Computed values

[DFT-PBEsol] rhombohedral BiNbLi2O6 (space group R-3): elastic stiffness constant C13 = 92.57 GPa, elastic stiffness constant C33 = 204.3 GPa, elastic stiffness constant C44 = 89.69 GPa, ν_VRH = 0.248, longitudinal sound velocity v_l (polycrystalline) = 6.127 km s⁻¹, shear sound speed (polycrystalline) = 3.545 km s⁻¹